{"formula": "alpha-aluminum(III) oxide", "sg": "R-3c, #167", "case": "H interstitial neighboring Zn at the Al position (H(i)–Zn(Al)), total spin moment of 0 μB in the 0 charge state and 1 μB in the -1 charge state, with a metastable structure in the 0 charge state", "xc": "DFT-r2SCAN", "remark": "one charge is never the lowest (negative U); one vibration describes it poorly; such values missed their lab check", "SHR in charge state 0, from the geometry of charge state -1": 22, "effective phonon energy ħΩ in charge state 0, along the 0/-1 configuration coordinate [meV]": 179, "effective phonon energy ħΩ in charge state -1, along the 0/-1 configuration coordinate [meV]": 54}